First-principles data

Task: estimate the DFT-PBEsol result for AlSb [F-43m] (+1.5% biaxial strain in the (110) plane) (remark: doubtful).
Answer: static permittivity 13.7
Measurements on unstrained AlSb (zincblende, F-43m) find a static permittivity of 11.

Task: estimate the r2SCAN+D3(BJ) result for Bi4Te3S3 [Pmn21] (+0.75% shear strain between [010] and [100]).
Answer: mean distance to the nearest neighbour 2.757 Å, shortest distance from Te to its first shell of neighbours 2.895 Å and longest distance from Te to its first shell of neighbours 3.359 Å

Q: What does DFT-PBEsol give for ZnPdLaCa [F-43m] (constrained to the CaLaPdAu lattice)?
A: The resistivity at 300 K is 31.0 μΩ cm.

Task: estimate the MACE-MPA-0 (machine-learned potential) result for HgSnSrO2Br2 [Cm].
Answer: shear modulus (Hill average) 13.48 GPa, Young's modulus (Hill average) 35.28 GPa, Poisson's ratio (Hill average) 0.309, longitudinal speed of sound in a polycrystal 2.867 km/s, transverse speed of sound in a polycrystal 1.507 km/s and elastic Debye temperature 174.1 K

Q: What does DFT-HSE06 give for Sc2Sr3O6 [I4/mmm] (biaxial ε∥ = +1.2%, (001) plane)?
A: The calculated band gap is 4.09 eV.

Task: estimate the DFT (LDA) result for AgK3Cl4 [Cmmm].
Answer: mean electronic relative permittivity 2.864 and long-wavelength refractive index (mean over directions) 1.692

Task: estimate the DFT-PBEsol result for Al9Ti2Y [P-3m1].
Answer: volume 16.5 Å³ per atom

Q: What does r2SCAN+rVV10 give for Zn3Au2Pt [P4/mmm] (constrained to the NiAu2Zn3 lattice)?
A: The density of states within about 0.2 eV of the Fermi level is 0.294 states/eV per atom.

Q: What does MS-PBEl give for Mg2Zn2S3Te [Amm2] (-3.6% uniaxial strain along [010])?
A: The volume is 23.5 Å³ per atom.

Task: estimate the GAM result for ZnPtNb [P-6m2].
Answer: density of states within about 0.2 eV of the Fermi level 0.479 states/eV per atom, mean Fermi velocity 5.050 10⁵ m/s, Drude plasma energy (mean over directions) 4.934 eV, Drude plasma energy (in the basal plane) 3.740 eV, Drude plasma energy (along c) 6.712 eV and resistivity times mean free path, ρλ (mean over directions) 11.71 10⁻¹⁶ Ω m²

Q: What does HSE03 give for Zn2AgSc [Fm-3m]?
A: The calculated band gap is 0.00 eV.

Task: estimate the r2SCAN+D3(BJ) result for VAsO5 [P4/nmm].
Answer: energy of formation -1.86 eV per atom